DFT results

1. freestanding Hf₀.₅Zr₀.₅O₂ membrane with (001) faces and 6 cation layers, derived from the polar oIII polymorph (Pca2_1), c polar axis, Hf and Zr ordered in alternate planes, 1×2 lateral cell, 2 pairs of OH⁻ (positive face) and H⁺ (negative face), 1 Ba at Hf sites plus 1 O vacancy per 53 Å² cell, dopants in the surface cation layer of the positive face: one-shot HSE06 on r2SCAN+rVV10 orbitals and geometries (remark: the same calculation in r2SCAN+rVV10 missed its lab check; includes a lasting rearrangement of the host; includes a rearrangement of a face with the dopants in the middle) segregation energy of Ba from the film's middle, negative if favorable -2.153 eV per Ba